Simulation summary

Task: estimate the DFT (LDA) result for Cs2InCrCl6 (Fm-3m) (remark: not the ground state).
Answer: net magnetization 0.30 Bohr magnetons per atom

Task: estimate the MACE-MPA-0 (machine-learned potential) result for NaBaAgHfS4 (P-42c).
Answer: cell volume per atom 26.6 Å3/atom

Q: What does rSCAN give for Li3NbS2Se2 (Cc) (Cc chemical order, 67% hetero-pairs) (remark: doubtful: it includes the strain energy of another functional's geometry)?
A: The energy difference ΔE with respect to the Cmm2 ordered configuration is 0.984 meV/atom.

Q: What does SevenNet-l3i5 (machine-learned potential) give for AgGdOSe (P4/nmm)?
A: The cell volume per atom is 19.0 Å3/atom.